Compound & Case & Method & Remark & Result \\
\hline
amorphous SiO2 with 4.1 OH per nm² & reaction [C8H18O3P]* + Ru(tmm)(CO)3 → [C8H18O3P]Ru(tmm)(CO)2* + CO (Ru(tmm)(CO)3 = tricarbonyl(trimethylenemethane)ruthenium) at a full inhibitor layer of octylphosphonic acid (bound by OctPO3H2 + OH* → PC8H18O3* + H2O; 4.1 per nm²), 1.45 nm² cell, gas at 10 Pa & transition-state theory on optB88-vdW//r²SCAN+rVV10 & not checked against measurements; from a constrained structure, not a true saddle; one patch of a glass that a learned potential made; the slab has a lower form; with estimated vibrations & Arrhenius activation energy of the reaction from the adsorbed state (250 °C) 4.37 eV; log10 of the rate constant of the reaction from the adsorbed state in s⁻¹ (250 °C) -30.1; log10 of the reaction probability per collision (250 °C) -41.3 \\
amorphous Al2O3 with 7.2 OH/nm² & reaction C5H7O2* + H2O → Hacac + OH* at a full inhibitor layer of acetylacetone (enol) (bound by Hacac + OH* → C5H7O2* + H2O; 3.6 per nm²), at a gas pressure of 10 Pa, in a 1.11 nm² simulation cell & transition-state theory on optB88-vdW//r²SCAN+rVV10 & r2SCAN+rVV10 missed its lab check on layers' densities and losses; one patch of a glass that a learned potential made; the slab has a lower form; the top comes before the co-reactant splits & Arrhenius activation energy of the reaction from the adsorbed state (250 °C) 1.32 eV; log10 of the rate constant of the reaction from the adsorbed state in s⁻¹ (250 °C) 0.7; log10 of the reverse rate constant in s⁻¹ (250 °C) 12.3; log10 of the reaction probability per collision (250 °C) -8.0 \\
amorphous HfO2 with 6.7 OH per nm² & reaction O-[C6H12BO2]* + Hf(NMe2)4 → O-Hf(NMe2)3* + [C6H12BO2]NMe2 (Hf(NMe2)4 = tetrakis(dimethylamido)hafnium) at a full inhibitor layer of pinacolborane (bound by HBpin + H* → BC6H12O2* + H2; 3.3 per nm²), less one molecule per cell,, 1.19 nm² cell, gas at 10 Pa & transition-state theory on rev-vdW-DF2//r²SCAN+rVV10 & not checked against measurements; from a constrained structure, not a true saddle; one patch of a glass that a learned potential made; the true top may be higher; with estimated vibrations & Arrhenius activation energy of the reaction from the adsorbed state (250 °C) 1.79 eV; log10 of the rate constant of the reaction from the adsorbed state in s⁻¹ (250 °C) -9.8; log10 of the reverse rate constant in s⁻¹ (250 °C) 9.8; log10 of the reaction probability per collision (250 °C) -22.0 \\
bare Ru(0001) surface & reaction [C4H10O3Si]H* + Hf(NMe2)4 → [C4H10O3Si]Hf(NMe2)3* + HNMe2 (Hf(NMe2)4 = tetrakis(dimethylamido)hafnium) at a full inhibitor layer of butyltrihydroxysilane (bound by Si(nBu)(OH)3 → SiC4H11O3* + ½ H2; 5.1 per nm²), less one molecule per cell,, at a gas pressure of 10 Pa, in a 1.57 nm² simulation cell & transition-state theory on r²SCAN+rVV10 & not checked against measurements; the reference layer relaxed to a lower form; with estimated vibrations & Arrhenius activation energy of the reaction from the adsorbed state (250 °C) 0.88 eV; log10 of the prefactor of the reaction from the adsorbed state in s⁻¹ (250 °C) 8.6; log10 of the rate constant of the reaction from the adsorbed state in s⁻¹ (250 °C) 0.1; log10 of the reaction probability per collision (250 °C) -14.0 \\
bare W(110) surface & reaction [C4H9S]* + SiH2I2 → I* + [C4H9S]SiH2I* at a full inhibitor layer of butanethiol (bound by BuSH → C4H9S* + ½ H2; 6.1 per nm²), less one molecule per cell,, at a gas pressure of 10 Pa, in a 1.48 nm² simulation cell & transition-state theory on optB88-vdW//r²SCAN+rVV10 & not checked against measurements; from a constrained structure, not a true saddle; the reference layer relaxed to a lower form; the top may be a constrained point on the way into the layer; with estimated vibrations & Arrhenius activation energy of the reaction from the adsorbed state (400 °C) 0.28 eV; log10 of the rate constant of the reaction from the adsorbed state in s⁻¹ (400 °C) 11.1; log10 of the reaction probability per collision (400 °C) -2.7 \\
disordered RuO2 layer on Ru(0001), with 3.8 OH per nm² (a model of ruthenium's native oxide) & reaction [C4H10O3P]H* + Ru(EtCp)2 → [C4H10O3P]Ru(EtCp)* + EtCpH (Ru(EtCp)2 = bis(ethylcyclopentadienyl)ruthenium) at a full inhibitor layer of butylphosphonic acid (bound by BuPO3H2 + OH* → PC4H10O3* + H2O; 3.8 per nm²), at a gas pressure of 10 Pa, in a 1.57 nm² simulation cell & transition-state theory on rev-vdW-DF2//r²SCAN+rVV10 & not checked against measurements; a spectator ligand has slipped on or left its metal; from a constrained structure, not a true saddle; its electronic state is in doubt; one patch of a glass that a learned potential made; with estimated vibrations & Arrhenius activation energy of the reaction from the adsorbed state (250 °C) 2.95 eV; log10 of the rate constant of the reaction from the adsorbed state in s⁻¹ (250 °C) -14.8; log10 of the reverse rate constant in s⁻¹ (250 °C) 9.6; log10 of the reaction probability per collision (250 °C) -27.0 \\
bare Si-Co-Si-terminated CoSi2(111) surface & reaction HfCl4 → HfCl3* + Cl* at a full inhibitor layer of aniline (bound by aniline → C6H6N* + H*; 3.6 per nm²), at a gas pressure of 10 Pa, in a 1.10 nm² simulation cell & transition-state theory on r²SCAN+rVV10 & not checked against measurements; from a constrained structure, not a true saddle; the top may be a constrained point on the way into the layer; with estimated vibrations & Arrhenius activation energy of the reaction from the adsorbed state (250 °C) 1.24 eV; log10 of the prefactor of the reaction from the adsorbed state in s⁻¹ (250 °C) 13.1; log10 of the rate constant of the reaction from the adsorbed state in s⁻¹ (250 °C) 1.2; log10 of the reverse rate constant in s⁻¹ (250 °C) 6.1; log10 of the forward rate per site in s⁻¹, ignoring the reverse reaction (250 °C) -6.0 \\
clean (100)-oriented TiN surface & reaction TiI4 → TiI3* + I* at a full inhibitor layer of butanethiol (bound by BuSH → C4H9S* + ½ H2; 5.6 per nm²), less one molecule per cell,, at a gas pressure of 10 Pa, in a 1.78 nm² simulation cell & transition-state theory on r²SCAN+rVV10 & not checked against measurements; the inhibitors move aside, over an unknown barrier; the reference layer relaxed to a lower form; with estimated vibrations & Arrhenius activation energy of the reaction from the adsorbed state (400 °C) 1.05 eV; log10 of the prefactor of the reaction from the adsorbed state in s⁻¹ (400 °C) 12.3; log10 of the rate constant of the reaction from the adsorbed state in s⁻¹ (400 °C) 4.5; log10 of the reverse rate constant in s⁻¹ (400 °C) 8.7; log10 of the forward rate per site in s⁻¹, ignoring the reverse reaction (400 °C) -5.6 \\
bare Rh(111) surface & reaction Ru(EtCp)2 → C14H17Ru* + H* (by C-H scission; Ru(EtCp)2 = bis(ethylcyclopentadienyl)ruthenium) at a full inhibitor layer of aniline (bound by aniline → C6H6N* + ½ H2; 3.0 per nm²), at a gas pressure of 10 Pa, in a 0.99 nm² simulation cell & transition-state theory on rev-vdW-DF2//r²SCAN+rVV10 & not checked against measurements; crowded by its periodic images; its electronic state is in doubt; r2SCAN+rVV10's magnetism here may be an artefact; with estimated vibrations & Arrhenius activation energy of the reaction from the adsorbed state (250 °C) 1.74 eV; log10 of the rate constant of the reaction from the adsorbed state in s⁻¹ (250 °C) -3.7 \\
bare Co(0001) surface & reaction HfCl4 → HfCl3* + Cl* at a full inhibitor layer of butylphosphonic acid (bound by BuPO3H2 → PC4H10O3* + ½ H2; 5.4 per nm²), less one molecule per cell,, at a gas pressure of 10 Pa, in a 1.47 nm² simulation cell & transition-state theory on rev-vdW-DF2//r²SCAN+rVV10 & not checked against measurements; from a constrained structure, not a true saddle; the inhibitors move aside, over an unknown barrier; the top may be a constrained point on the way into the layer; with estimated vibrations & Arrhenius activation energy of the reaction from the adsorbed state (250 °C) 0.46 eV; log10 of the rate constant of the reaction from the adsorbed state in s⁻¹ (250 °C) 8.0; log10 of the reverse rate constant in s⁻¹ (250 °C) 6.9; log10 of the forward rate per site in s⁻¹, ignoring the reverse reaction (250 °C) -0.7 \\
clean (110)-oriented NiAl surface & reaction Hf(NEtMe)4 → C12H31HfN4* + H* (by C-H scission; Hf(NEtMe)4 = tetrakis(ethylmethylamido)hafnium), at a gas pressure of 10 Pa, in a 0.92 nm² simulation cell & transition-state theory on optB88-vdW//r²SCAN+rVV10 & r2SCAN+rVV10 missed its lab check on sticking probabilities; crowded by its periodic images; with estimated vibrations & Arrhenius activation energy of the reaction from the adsorbed state (250 °C) 0.78 eV; log10 of the rate constant of the reaction from the adsorbed state in s⁻¹ (250 °C) 5.9; log10 of the reverse rate constant in s⁻¹ (250 °C) 10.5; log10 of the reaction probability per collision (250 °C) 0.0 \\
bare Cu(111) surface & reaction [C3H7O]* + HfCp(NMe2)3 → NMe2* + [C3H7O]Hf(C5H5)(NMe2)2 (HfCp(NMe2)3 = (cyclopentadienyl)tris(dimethylamido)hafnium) at a full inhibitor layer of isopropanol (bound by iPrOH → C3H7O* + ½ H2; 3.4 per nm²), less one molecule per cell,, at a gas pressure of 10 Pa, in a 1.48 nm² simulation cell & transition-state theory on rev-vdW-DF2//r²SCAN+rVV10 & not checked against measurements; a lower path may exist; with estimated vibrations & Arrhenius activation energy of the reaction from the adsorbed state (250 °C) 1.72 eV; log10 of the rate constant of the reaction from the adsorbed state in s⁻¹ (250 °C) -6.8; log10 of the reverse rate constant in s⁻¹ (250 °C) -2.6; log10 of the reaction probability per collision (250 °C) -18.1 \\
Si(100)-(2×1), with one NH2 and one H on each dimer, and every NH2 on the same side of the row & reaction MoO2Cl2 → MoOCl2* + O*, 1.18 nm² cell, gas at 10 Pa & transition-state theory on optB88-vdW//r²SCAN+rVV10 & r2SCAN+rVV10 missed its lab check on sticking probabilities; an approximate top, which may be no true saddle; its electronic state is in doubt; with estimated vibrations & Arrhenius activation energy of the reaction from the adsorbed state (250 °C) 0.68 eV; log10 of the rate constant of the reaction from the adsorbed state in s⁻¹ (250 °C) 6.2; log10 of the reverse rate constant in s⁻¹ (250 °C) -3.8; log10 of the reaction probability per collision (250 °C) -2.2 \\
amorphous MoO3 with 4.1 OH per nm² (a model of molybdenum's native oxide) & reaction O-H* + Ru(tmm)(CO)3 → O-Ru(CO)3(tmm·H)* (Ru(tmm)(CO)3 = tricarbonyl(trimethylenemethane)ruthenium) at a full inhibitor layer of butanethiol (bound by BuSH + OH* → C4H9S* + H2O; 4.1 per nm²), less one molecule per cell,, 1.46 nm² cell, gas at 10 Pa & transition-state theory on HSE06-D3(BJ)//r²SCAN+rVV10 & not checked against measurements; from a constrained structure, not a true saddle; one patch of a glass that a learned potential made; with estimated vibrations & Arrhenius activation energy of the reaction from the adsorbed state (250 °C) 1.99 eV; log10 of the rate constant of the reaction from the adsorbed state in s⁻¹ (250 °C) -6.0; log10 of the reverse rate constant in s⁻¹ (250 °C) -1.1; log10 of the forward rate per site in s⁻¹, ignoring the reverse reaction (250 °C) -13.7 \\
bare NiSi(010) surface, indexed in Pnma with b as the shortest axis & reaction Mo(CO)6 → MoC5O5* + CO*, at a gas pressure of 10 Pa, in a 1.13 nm² simulation cell & transition-state theory on r²SCAN+rVV10 & this method missed its lab check on sticking probabilities; the slab has a lower form & Arrhenius activation energy of the reaction from the adsorbed state (250 °C) 1.23 eV; log10 of the prefactor of the reaction from the adsorbed state in s⁻¹ (250 °C) 14.9; log10 of the rate constant of the reaction from the adsorbed state in s⁻¹ (250 °C) 3.1; log10 of the reverse rate constant in s⁻¹ (250 °C) -4.5; log10 of the forward rate per site in s⁻¹, ignoring the reverse reaction (250 °C) 1.7 \\
native cobalt oxide, modelled as wurtzite CoO(0001) with 5.7 bridging OH/nm² & reaction O-H* + RuCpEt(CO)2 → O-RuEt(CO)2* + CpH (RuCpEt(CO)2 = dicarbonyl(cyclopentadienyl)(ethyl)ruthenium), at a gas pressure of 10 Pa, in a 1.40 nm² simulation cell & transition-state theory on rev-vdW-DF2//r²SCAN+rVV10 & this method missed its lab check on sticking probabilities; this method nearly closes the oxide's gap & Arrhenius activation energy of the reaction from the adsorbed state (250 °C) 0.98 eV; log10 of the rate constant of the reaction from the adsorbed state in s⁻¹ (250 °C) 2.5; log10 of the reverse rate constant in s⁻¹ (250 °C) 7.0; log10 of the reaction probability per collision (250 °C) -11.1 \\
AlN(0001), with NH2 on three in four of the top Al atoms and NH3 on the rest & reaction N-H* + Si(nPr)(OMe)3 → N-Si(nPr)(OMe)2* + MeOH (Si(nPr)(OMe)3 = trimethoxy(propyl)silane), 1.00 nm² cell, gas at 10 Pa & transition-state theory on r²SCAN+rVV10 & this method missed its lab check on sticking probabilities; a higher saddle may lie on the way; an unconfirmed saddle; from a constrained structure, not a true saddle; the polar slab has an unscreened field & Arrhenius activation energy of the reaction from the adsorbed state (250 °C) 2.01 eV; log10 of the prefactor of the reaction from the adsorbed state in s⁻¹ (250 °C) 9.0; log10 of the rate constant of the reaction from the adsorbed state in s⁻¹ (250 °C) -10.4; log10 of the reverse rate constant in s⁻¹ (250 °C) 2.0; log10 of the reaction probability per collision (250 °C) -21.7 \\
bare Pt(111) & reaction MoCl5 → MoCl4* + Cl* at a full inhibitor layer of pyridine (bound by pyridine → C5H4N* + ½ H2; 4.2 per nm²), less one molecule per cell,, 1.67 nm² cell, gas at 10 Pa & transition-state theory on r²SCAN+rVV10 & not checked against measurements; an unconfirmed saddle; the inhibitors move aside, over an unknown barrier; with estimated vibrations & Arrhenius activation energy of the reaction from the adsorbed state (400 °C) 0.17 eV; log10 of the prefactor of the reaction from the adsorbed state in s⁻¹ (400 °C) 13.2; log10 of the rate constant of the reaction from the adsorbed state in s⁻¹ (400 °C) 12.0; log10 of the reverse rate constant in s⁻¹ (400 °C) 12.2; log10 of the forward rate per site in s⁻¹, ignoring the reverse reaction (400 °C) 4.1 \\
Si0.5Ge0.5(100) whose mixed Si-Ge dimers bear OH on Si and H on Ge, on alternating sides of the row & reaction Mo(CO)6 → Mo(CO)5* + CO, at a gas pressure of 10 Pa, in a 1.22 nm² simulation cell & transition-state theory on ωB97M-V//r²SCAN+rVV10 & r2SCAN+rVV10 missed its lab check on sticking probabilities; one random arrangement of the alloy & Arrhenius activation energy of the reaction from the adsorbed state (250 °C) 1.34 eV; log10 of the rate constant of the reaction from the adsorbed state in s⁻¹ (250 °C) -0.2; log10 of the reverse rate constant in s⁻¹ (250 °C) 7.5; log10 of the reaction probability per collision (250 °C) -11.7 \\
bare Mo(110) surface & reaction [C6H12BO2]* + MoCl5 → Cl* + [C6H12BO2]MoCl4* at a full inhibitor layer of pinacolborane (bound by HBpin → BC6H12O2* + ½ H2; 2.6 per nm²), at a gas pressure of 10 Pa, in a 1.54 nm² simulation cell & transition-state theory on r²SCAN+rVV10 & not checked against measurements; each molecule is taken to wait as the bound ion; from a constrained structure, not a true saddle; the adsorbed precursor is ionized, so this holds only at about one per cell; the top is only an upper limit; the top may be a constrained point on the way into the layer; with estimated vibrations & Arrhenius activation energy of the reaction from the adsorbed state (400 °C) 0.93 eV; log10 of the prefactor of the reaction from the adsorbed state in s⁻¹ (400 °C) 12.4; log10 of the rate constant of the reaction from the adsorbed state in s⁻¹ (400 °C) 5.4 \\
wurtzite ZnO(0001) surface hydroxylated with 5.6 OH/nm² at bridging sites & reaction MoF6 → MoF5* + F*, at a gas pressure of 10 Pa, in a 1.08 nm² simulation cell & transition-state theory on HSE06-D3(BJ)//r²SCAN+rVV10 & r2SCAN+rVV10 missed its lab check on sticking probabilities; includes a rearrangement of the surface; other bonds change too; the polar slab has an unscreened field & Arrhenius activation energy of the reaction from the adsorbed state (250 °C) 0.16 eV; log10 of the rate constant of the reaction from the adsorbed state in s⁻¹ (250 °C) 11.6; log10 of the forward rate per site in s⁻¹, ignoring the reverse reaction (250 °C) 4.2 \\
amorphous Si3N4 with 4.3 NH2 and 4.3 NH per nm² & reaction [C8H17O3P]H* + HfCl4 → [C8H17O3P]HfCl3* + HCl at a full inhibitor layer of octylphosphonic acid (bound by OctPO3H2 + NH2* → PC8H18O3* + NH3; 4.3 per nm²), 1.16 nm² cell, gas at 10 Pa & transition-state theory on r²SCAN+rVV10 & not checked against measurements; from a constrained structure, not a true saddle; its edge-sharing tetrahedra may be unusually reactive; one patch of a glass that a learned potential made; the slab has a lower form; the top may be a constrained point on the way into the layer; with estimated vibrations & Arrhenius activation energy of the reaction from the adsorbed state (250 °C) 1.49 eV; log10 of the prefactor of the reaction from the adsorbed state in s⁻¹ (250 °C) 11.1; log10 of the rate constant of the reaction from the adsorbed state in s⁻¹ (250 °C) -3.2; log10 of the reaction probability per collision (250 °C) -16.6 \\
bare Ta(110) surface & reaction Ru(EtCp)2 → Ru(EtCp)* + EtCp* (Ru(EtCp)2 = bis(ethylcyclopentadienyl)ruthenium), at a gas pressure of 10 Pa, in a 1.23 nm² simulation cell & transition-state theory on rev-vdW-DF2//r²SCAN+rVV10 & this method missed its lab check on sticking probabilities; a higher saddle may lie on the way; the adsorbed molecule has a nearly broken bond & Arrhenius activation energy of the reaction from the adsorbed state (250 °C) 0.75 eV; log10 of the rate constant of the reaction from the adsorbed state in s⁻¹ (250 °C) 6.7 \\
amorphous TiO2 with 4.1 OH per nm², carrying the product of Mo(C6H6)2 → Mo(C6H6)* + C6H6 & reaction Mo(C6H6)* + H2 → Mo(H2)* + C6H6 (with the co-reactant's H-H bond parted), 1.46 nm² cell, gas at 10 Pa & transition-state theory on r²SCAN+rVV10 & not checked against measurements; a lower path may exist; a spin crossing wasn't calculated; one patch of a glass that a learned potential made; the precursor's own reaction is doubtful & Arrhenius activation energy of the reaction from the adsorbed state (250 °C) 1.02 eV; log10 of the prefactor of the reaction from the adsorbed state in s⁻¹ (250 °C) 13.0; log10 of the rate constant of the reaction from the adsorbed state in s⁻¹ (250 °C) 3.2; log10 of the reaction probability per collision (250 °C) -9.4 \\
Cu2O(100) with 5.6 bridging OH per nm² (a model of copper's native oxide), carrying the product of O-H* + RuCpEt(CO)2 → O-RuEt(CO)2* + CpH & reaction RuEt(CO)2* + H2 → RuH(CO)2* + C2H6, at a gas pressure of 10 Pa, in a 1.43 nm² simulation cell & transition-state theory on rev-vdW-DF2//r²SCAN+rVV10 & not checked against measurements; a higher saddle may lie on the way; the path was followed in a higher electronic state; the precursor's own reaction is doubtful & Arrhenius activation energy of the reaction from the adsorbed state (250 °C) 1.10 eV; log10 of the rate constant of the reaction from the adsorbed state in s⁻¹ (250 °C) -0.2; log10 of the reaction probability per collision (250 °C) -13.2 \\